DFT results

When MnPt5 (131) [No. 65] is calculated with r2SCAN, the work function is 5.34 eV.
We ran HSE06 on AgNa15Rb8Sb8Se32 [No. 82] and found that its computed VBM–CBM gap is 2.31 eV.